Compound	Space group	Theory	Result
AsCs$_4$F	C2/c, monoclinic	r2SCAN+SOC	energy separation of the spin-split valence bands 0.00 meV; valence-band spin-splitting constant 0.00 eV Å; spin splitting of the conduction band 0.00 meV; spin-splitting parameter α of the conduction band 0.00 eV Å
Zr$_2$FePdBi$_2$ intermetallic	I-42d, tetragonal	r2SCAN+SOC	energy separation of the spin-split valence bands 0.00 meV; valence-band spin-splitting constant 0.09 eV Å; spin splitting of the conduction band 4 meV
francium actinium fluoride FrAcF$_4$	P4/mmm, tetragonal	r2SCAN+SOC	energy separation of the spin-split valence bands 0.00 meV; valence-band spin-splitting constant 0.00 eV Å; spin splitting of the conduction band 0.00 meV; spin-splitting parameter α of the conduction band 0.00 eV Å
rubidium gallium bromide RbGaBr$_3$	P2$_1$/c, monoclinic	r2SCAN+SOC	energy separation of the spin-split valence bands 0.00 meV; valence-band spin-splitting constant 0.00 eV Å; spin splitting of the conduction band 0.00 meV; spin-splitting parameter α of the conduction band 0.00 eV Å
Na$_2$TiSi$_4$O$_{11}$·2H$_2$O	P2$_1$/c, monoclinic	r2SCAN+SOC	energy separation of the spin-split valence bands 0.00 meV; valence-band spin-splitting constant 0.00 eV Å; spin splitting of the conduction band 0.00 meV; spin-splitting parameter α of the conduction band 0.00 eV Å
scandium zirconium oxide Sc$_2$Zr$_8$O$_{19}$	P-4m2, tetragonal	r2SCAN+SOC	energy separation of the spin-split valence bands 0.00 meV; spin splitting of the conduction band 0.00 meV
calcium lead telluride CaPb$_4$Te$_5$	I4/mmm, tetragonal	r2SCAN+SOC	energy separation of the spin-split valence bands 0.00 meV; valence-band spin-splitting constant 0.00 eV Å; spin splitting of the conduction band 0.00 meV; spin-splitting parameter α of the conduction band 0.00 eV Å
C10H12N2O5	P21	r2SCAN+SOC	energy separation of the spin-split valence bands 0.00 meV; spin splitting of the conduction band 0.00 meV
lanthanum copper indium sulfide La$_2$CuInS$_5$	Cmc2$_1$, orthorhombic	r2SCAN+SOC	energy separation of the spin-split valence bands 0.00 meV; valence-band spin-splitting constant 0.10 eV Å; spin splitting of the conduction band 0.00 meV
AgPtAsS2	Cmc21	r2SCAN+SOC	energy separation of the spin-split valence bands 0.00 meV; valence-band spin-splitting constant 0.20 eV Å; spin splitting of the conduction band 120 meV
C8H9BrN2O	P21	r2SCAN+SOC	energy separation of the spin-split valence bands 9 meV; valence-band spin-splitting constant 0.17 eV Å; spin splitting of the conduction band 0.00 meV
Ba2(C2HO4)2(C2O4)·2H2O	P21/c	r2SCAN+SOC	energy separation of the spin-split valence bands 0.00 meV; valence-band spin-splitting constant 0.00 eV Å; spin splitting of the conduction band 0.00 meV; spin-splitting parameter α of the conduction band 0.00 eV Å